| compound | case | functional | remark | quadrupole coupling C_Q of ⁶⁷Zn [MHz] |
|---|---|---|---|---|
| reduced-density amorphous InGaZnO4 (ρ = 5.24 g cm⁻³) | Zn atom (bonded to 3 O; to 4 O without the defect; 2.92 Å from the defect) at an O vacancy holding one H (charge +1; as H on metal; the missing O was bonded to 1 In and 2 Zn; nearest metals Zn at 1.8 Å, In at 2.2 Å, Zn at 2.9 Å, Ga at 3.1 Å and Ga at 3.2 Å) | LAK on r²SCAN geometries | such values missed their lab check; a learned potential made the glass | 53.8 |